DFT results

r2SCAN+SOC run on Ir8In (I4/mmm), (110)-oriented surface, slab thickness = 11.6 Å finished: vacuum work function = 5.46 eV
hybrid DFT (HSE06) run on Ti3Ni (Cmcm), (001)-oriented surface, slab thickness = 6.1 Å finished: vacuum work function = 3.98 eV
hybrid DFT (HSE06) run on Mn3Pt (Pm-3m), (311) surface, 4.3 Å film (remark: doubtful) finished: vacuum work function = 4.16 eV
rVV10 run on Hf2VSnSe8 (P2/m), atomically thin sheet, layer count 1 (remark: not the ground state) finished: vacuum work function = 5.77 eV
hybrid DFT (HSE06) run on Ca2Cu3, (10-10) film, about 11 Å thick, with Li for the outermost Ca finished: vacuum work function = 3.44 eV
SOGGA run on Rh2Pd (I4/mmm), (100)-oriented surface, slab thickness = 4.0 Å finished: vacuum work function = 4.59 eV
DFT-PBEsol run on MoRh (P4/mmm), (110) surface, 7.7 Å film finished: vacuum work function = 4.62 eV
hybrid DFT (HSE06) run on HfTaS2Se2, Sb substituting for Hf in a sheet, 1 in 6 (remark: doubtful) finished: vacuum work function = 4.89 eV